Within RPBE on rescaled rev-vdW-DF2 geometries, a single Zr_Al defect in the first atomic layer of CoAl(110) (Al/Co termination) (remark: the same calculation in rev-vdW-DF2 missed its lab check on pure metals) is found to have a Zr_Al defect formation energy with chemical potentials from solid Zr and solid Al of -0.10 eV and an energy of segregation from the corresponding site 4.1 Å deep to this site (negative if favorable) of -0.97 eV.
Within BEEF-vdW on rescaled rev-vdW-DF2 geometries, Si/Ti-terminated Ti$_5$Si$_3$(0001) with one Ti atom 1.1 Å below the surface replaced by As (As displaced from the lattice site after relaxation) (remark: the same calculation in rev-vdW-DF2 missed its lab check on pure metals) is found to have a substitution energy of As for Ti (As referenced to gas-phase AsH$_3$ minus 3/2 H$_2$, Ti to solid Ti) of 0.92 eV and an energy of segregation from the corresponding site 3.8 Å deep to this site (negative if favorable) of -0.76 eV.
Within PBEsol on r2SCAN geometries, W-site Zn in amorphous Ta$_{40}$W$_{35}$Si$_{25}$ (site-averaged) (remark: not checked against measurements; a learned potential made the glass; only 2 sites gave a value) is found to have a formation energy of the substitutional atom, bulk Zn and W references of 0.30 eV.
H in place of one Ni atom 5.2 Å below the ferromagnetic Ni(100) surface (H sits at the side of the vacancy, whose formation is included) was studied in RPBE on rescaled rev-vdW-DF2 geometries (remark: the same calculation in rev-vdW-DF2 missed its lab check on pure metals), where its E$_f$(H_Ni) with μ_H = ½ E(H$_2$, g) and μ_Ni from ferromagnetic bulk Ni equals 1.36 eV.
Ga on Ta's site in amorphous Ta50Si20N30 (mean over sites) was studied in DFT-r2SCAN (remark: not checked against measurements; a learned potential made the glass), where its formation energy of the substitutional atom, bulk Ga and Ta references equals 1.65 eV.
Within DFT-r2SCAN, Ti-site Zr in amorphous Ti$_{42}$Si$_8$N$_{50}$ (site-averaged) (remark: not checked against measurements; a learned potential made the glass) is found to have a formation energy of the substitutional atom, bulk Zr and Ti references of 0.09 eV.
Within RPBE on rescaled rev-vdW-DF2 geometries, a single tungsten atom substituted into the ruthenium lattice 2.3 Å beneath the (10$\bar{1}$1) face (remark: the same calculation in rev-vdW-DF2 missed its lab check on pure metals) is found to have a W_Ru defect formation energy with chemical potentials from solid W and solid Ru of -0.52 eV and an energy of segregation from the corresponding site 4.4 Å deep to this site (negative if favorable) of -0.27 eV.
Within PBEsol on r2SCAN geometries, La on Ru's site in amorphous Ru70Ta30 (mean over sites) (remark: not checked against measurements; a learned potential made the glass) is found to have a formation energy of the substitutional atom, bulk La and Ru references of 1.79 eV.